Simulation summary

HSE06 run on Ga₃P₂As (010) surface (Cc, No. 9), 5.8 Å thin film finished: surface energy = 0.8 J/m2
BEEF-vdW run on MoPt (P4/mmm), (101) surface, 6.8 Å film finished: surface energy = 2.2 J/m2
r2SCAN+rVV10 run on SrPb2Te3 (P-3m1), (11-20) surface, 6.9 Å film (remark: doubtful: it includes the strain energy of another functional's geometry) finished: surface energy = 0.7 J/m2
PET-OMAD-S (machine-learned potential) run on In₃Sr₂ (100) surface (Fdd2, No. 43), 11.3 Å thin film finished: surface energy = 0.6 J/m2
LDA run on LuNaSe₂ (11-20) surface (R-3m, No. 166), 8.0 Å thin film (remark: doubtful: it includes the strain energy of another functional's geometry) finished: surface energy = 0.8 J/m2
GAM run on Sc5C (R-3m), (11-20) surface, 9.8 Å film (remark: doubtful: it includes the strain energy of another functional's geometry) finished: surface energy = 1.7 J/m2
optB88-vdW run on Sr₅N₂S₂ (100) surface (C2/m, No. 12), 11.3 Å thin film (remark: doubtful: it includes the strain energy of another functional's geometry) finished: surface energy = 0.6 J/m2
r2SCAN+D3(BJ)-ATM run on Ti₂HfSb (110) surface (Cmcm, No. 63), 7.6 Å thin film finished: surface energy = 2.3 J/m2